First-principles data

1. TaWTe8 (P422): PBE+D3(BJ) volume 28.2 Å³/atom
2. GeSb2SeTe3 (Cm), -3% equibiaxial strain in (010): rev-vdW-DF2 volume 28.6 Å³/atom